When Mg5Al2Zn (Amm2) is calculated with DFT (PBE) (remark: doubtful), the ΔH$_{mix}$ relative to Mg$_{5}$Al$_{3}$ (Amm2) and Mg$_{5}$Zn$_{3}$ (Amm2) is 8.464 meV/atom.